Formula, Case, Method, Remark, Initial-state O 1s binding-energy shift (relative to its element's mean in the defect-free film) [eV], Initial-state O 1s binding-energy shift (relative to the same atom without the defect) [eV]
amorphous In-Ga oxide (In:Ga = 2:1), "O atom (bonded to 2 In and 1 Ga; 3.45 Å from the defect) at two interstitial H from a split H2 (charge 0; as one H on metal and a hydroxyl; the metals nearest to either H are In at 1.7 Å, Ga at 2.5 Å, In at 2.7 Å, In at 2.8 Å and In at 3.0 Å)", r2SCAN, not checked against measurements; a learned potential made the glass; with the core hole its sign may differ, -0.39, 0.09